Calculated properties

With r²SCAN-D4//ωB97X-D3(BJ), we obtain for the homogeneous gas-phase protolytic reaction between Ni(CH₂CHCH₂)₂ and CH₃SH producing Ni(CH₂CHCH₂)(CH₃S) and CH₃CHCH₂ (remark: the same calculation in ωB97M-V missed its lab check on activation energies; the saddle lies below the separated products) an activation enthalpy at 298 K (from separated reactants, singlet path) of 7.3 kJ/mol.
With PBE0-D3(BJ)//ωB97X-D3(BJ), we obtain for the gas-phase protolysis TaH3Cp2 + HCl → TaH2Cp2Cl + H2 (remark: the same calculation in ωB97M-V missed its lab check on activation energies) an activation enthalpy at 298 K (from separated reactants, singlet path) of 66.9 kJ/mol.